First-principles data

| Compound | Space group | Case | Theory | Distance from phosphorus to the furthest atom in its first coordination sphere [angstrom] | Relative change in the (001) interplanar spacing [%] |
|---|---|---|---|---|---|
| Be3MgGe4P8 | #5 | under biaxial strain of -0.75% in the (001) plane | HSE06 hybrid DFT | 2.421 | 0.400 |